Rb2WO2F4 [C2/m], on the lattice of K2WO2F4 by DFT (PBEsol) (remark: without LO-TO splitting) => highest phonon wavenumber at q = 0 (without LO–TO splitting) 865 1/cm
Ge5 S1 Se2 Te2 [Cm] by r2SCAN meta-GGA => average electron effective mass 0.25 m₀
Ge1 Si1 Sn1 [C2/m], -2.4% biaxial strain in the (100) plane, other dimensions held by GFN1-xTB (tight binding) (remark: without LO-TO splitting) => highest phonon wavenumber at q = 0 (without LO–TO splitting) 504 1/cm
Cu1 La2 Li1 O2 S2 [P-4m2], -1.6% biaxial strain in the (100) plane by PBEsol+D3 => atomic volume 15.8 Å^3/atom
Cu1 Hf4 Li1 [Cmmm] by r2SCAN meta-GGA => ρ 11.42 g cm⁻³, mean nearest-neighbour distance 2.868 Å, a 4.509 Å, length of lattice vector b 11.19 Å, lattice constant c 4.519 Å, average distance from the Hf site to its first coordination shell 3.056 Å
Ca2 Ir1 La2 Ru3 Sn4 [Fmm2] by DFT (PBEsol) => atomic volume 23.7 Å^3/atom
SbAsP6 [R3] by DFT (PBEsol) => bulk modulus 40 GPa
rubidium tellurate [I4/mmm] by PBEsol0 => theoretical band gap E_g 3.60 eV
As1 In3 S2 [Immm], on the lattice of Sc3AsS2 by DFT (PBEsol) (remark: without LO-TO splitting) => highest phonon wavenumber at q = 0 (without LO–TO splitting) 306 1/cm
ZnHgO2 [C2/c] by HLE17 => theoretical band gap E_g 1.51 eV
WVRu6 [P-6m2] by HSE06 hybrid DFT => formation energy per atom -0.10 eV/atom
I2 Pb2 S2 Sn1 [C2/m] by DFT (PBEsol) => atomic volume 32.8 Å^3/atom
Ag1 O4 V1 Zn1 [I-4] by DFT (PBEsol) => static ε_r 8.8
Cu3 Pt1 [Cmmm] by r²SCAN+D3(BJ)-ATM+SOC => atomic volume 12.5 Å^3/atom
Pd5 V1 [Cmmm] by PET-OMat-S (machine-learned potential) => bulk modulus 173 GPa
ordered In0.5Al0.5N [P-4m2], at 1.5 GPa by DFT (PBEsol) (remark: doubtful) => average ε_∞ 6.327, orientation-averaged phonon thermal conductivity at room temperature 108.5 W/m-K, basal-plane (⊥ c) lattice thermal conductivity at room temperature 122.4 W/m-K, c-axis phonon thermal conductivity κ_ph at room temperature 80.62 W/m-K, average lattice thermal conductivity of the isotopically pure crystal at room temperature 109.8 W/m-K, long-wavelength refractive index n_∞ averaged over polarisation directions 2.515
LuMn2Ge2 [Fmmm] by r2SCAN meta-GGA => magnetization M 1.41 μB/atom
HfTi2 [P6/mmm] by rev-vdW-DF2 => min. optical phonon freq. at Γ (imag. as negative) 131.3 1/cm
beryllium sulfide [P-3m1] by HSE06+BSE => ground-state direct-exciton binding energy 0.645 eV, lowest bright exciton energy 5.380 eV, index of refraction at 589 nm (excitons included) 2.331
Ga1 In3 S3 Se1 [Pm], -3% biaxial strain in the (001) plane by PET-OMat-S (machine-learned potential) => atomic volume 25.9 Å^3/atom
Ba2IrO4 [I4/mmm], -1% biaxial strain in the (110) plane by HSE06 hybrid DFT => electronic density of states near the Fermi level (within about 0.2 eV) 0.389 states/eV per atom, strain energy 2.058 meV per atom, average in-plane stress (tensile positive) -2.265 GPa
HfSn3S5Se3 [R3m] by HSE12s => theoretical lowest direct bandgap 1.132 eV
Ge2 Nb1 Si2 Ti1 [F222] by PET-MAD-S 1.6 (machine-learned potential) => atomic volume 15.1 Å^3/atom
Al8 As3 P1 Sb4 [R3m] by DFT (PBEsol) => min. optical phonon freq. at Γ (imag. as negative) 29.16 1/cm, orientation-averaged phonon thermal conductivity at room temperature 18.12 W/m-K, basal-plane (⊥ c) lattice thermal conductivity at room temperature 21.59 W/m-K, c-axis phonon thermal conductivity κ_ph at room temperature 11.18 W/m-K, average lattice thermal conductivity of the isotopically pure crystal at room temperature 18.27 W/m-K